Computed values

DD-PBE0 on HSE06 geometries predicts that an O vacancy complexed with an Y dopant on a La site in A-lanthana (charge -1, spin 1/2, on the O site with 6 La at a mean 2.73 Å, about C1 symmetry, nucleus: Y with 6 O at 2.22 to 3.05 Å, part of the defect, 5.19 Å from the atom with the most spin) (remark: this charge is never the stable one; the defect's images may have set the spin's place; the isotropic part lacks core polarization) has an isotropic part of the ⁸⁹Y hyperfine tensor of -1.89 MHz and an axial component b of the ⁸⁹Y hyperfine tensor (where A∥ = a + 2b) of -1.02 MHz.
HSE06 gives an Y dopant on a Hf site complexed with a C dopant on an O site in monoclinic hafnia (space group No. 14) (charge 0, spin 1/2, on the O site with 3 Hf at a mean 2.08 Å, about C1 symmetry, nucleus: Y with 6 O at 2.16 to 2.35 Å and 1 C at 2.83 Å, part of the defect, 2.83 Å from the atom with the most spin) (remark: the isotropic part lacks core polarization) an isotropic part of the ⁸⁹Y hyperfine tensor of 1.96 MHz and an axial component b of the ⁸⁹Y hyperfine tensor (where A∥ = a + 2b) of -0.20 MHz.
r2SCAN on HSE06 geometries predicts that an Y dopant on an Al site complexed with a La dopant on an Al site in alpha-aluminum oxide (charge +2, spin 1, about C1 symmetry, nucleus: Y with 9 O at 2.03 to 2.83 Å, part of the defect, 6.12 Å from the atom with the most spin) (remark: the isotropic part lacks core polarization) has an isotropic part of the ⁸⁹Y hyperfine tensor of 1.74 MHz and an axial component b of the ⁸⁹Y hyperfine tensor (where A∥ = a + 2b) of -0.24 MHz.
PBEsol on HSE06 geometries gives N on O's site next to Y on Zr's site in ZrSiO4 (space group I41/amd) (charge 0, spin 1, about Cs symmetry, nucleus: Y with 7 O at 2.20 to 2.38 Å and 1 N at 2.69 Å, part of the defect, 2.69 Å from the atom with the most spin) (remark: the isotropic part lacks core polarization) an isotropic part of the ⁸⁹Y hyperfine tensor of 1.19 MHz and an axial component b of the ⁸⁹Y hyperfine tensor (where A∥ = a + 2b) of -1.17 MHz.
HSE06 predicts that a Zn dopant on an Y site in C-type yttria (charge +2, spin 3/2, on the Y site with 6 O at a mean 2.28 Å, about C3 symmetry, nucleus: Y with 6 O at 2.21 to 2.36 Å, 2.31 Å from the atom with the most spin, mean of 3 alike) (remark: a lower, rearranged state exists; the ground state is unsure; the isotropic part lacks core polarization) has an isotropic part of the ⁸⁹Y hyperfine tensor of 2.32 MHz and an axial component b of the ⁸⁹Y hyperfine tensor (where A∥ = a + 2b) of -0.05 MHz.
HSE06 predicts that an Y dopant on a Zr site complexed with an Al dopant on a Hf site in HZO (HfZrO$_4$) (space group No. 7) (polar orthorhombic phase, Hf and Zr in alternate (001) planes, charge -1, spin 1/2, about C1 symmetry, nucleus: Y with 7 O at 2.13 to 2.45 Å, part of the defect, 2.45 Å from the atom with the most spin) (remark: this charge is never the stable one; the isotropic part lacks core polarization) has an isotropic part of the ⁸⁹Y hyperfine tensor of 1.10 MHz and an axial component b of the ⁸⁹Y hyperfine tensor (where A∥ = a + 2b) of -0.49 MHz.
DD-PBE0 on HSE06 geometries gives an Y dopant on a Hf site complexed with a La dopant on a Hf site in hafnium orthosilicate (HfSiO$_4$) (space group No. 141) (charge 0, spin 1, about C1 symmetry, nucleus: Y with 8 O at 2.19 to 2.60 Å, part of the defect, 5.77 Å from the atom with the most spin) (remark: the defect's images may have set the spin's place; the isotropic part lacks core polarization) an isotropic part of the ⁸⁹Y hyperfine tensor of 4.53 MHz and an axial component b of the ⁸⁹Y hyperfine tensor (where A∥ = a + 2b) of -0.94 MHz.
r2SCAN on HSE06 geometries gives C on O's site next to Y on Zr's site in monoclinic ZrO2 (space group P21/c) (charge 0, spin 1/2, on the O site with 3 Zr at a mean 2.09 Å, about C1 symmetry, nucleus: Y with 6 O at 2.17 to 2.36 Å and 1 C at 2.87 Å, part of the defect, 2.87 Å from the atom with the most spin) (remark: the isotropic part lacks core polarization) an isotropic part of the ⁸⁹Y hyperfine tensor of 2.47 MHz and an axial component b of the ⁸⁹Y hyperfine tensor (where A∥ = a + 2b) of -0.25 MHz.